First-principles data

Compound  Symmetry  Functional  Electronic density of states near the Fermi level (within about 0.2 eV) [states/eV per atom]  Near-EF spin polarization [%]  Highest spin moment of any atom [μ_B]  Orbital moment of the most magnetic element [μ_B]
Mn3FeNi4  P4/mmm  r2SCAN meta-GGA  0.608  -52.15  3.817  0.007